Computed values

Task: estimate the CCSD(T)-corrected RPA+rSE//r²SCAN+rVV10 result for AlMe3 adsorbed on α-quartz SiO2(0001) with 9.7 F per nm² (adsorbed without dissociation, 0.70/nm²) (remark: not checked against measurements; counts from the monomer, though the vapour can be largely dimers; at best metastable, as a reacted form is lower in r2SCAN+rVV10).
Answer: adsorption energy (negative if bound) -0.37 eV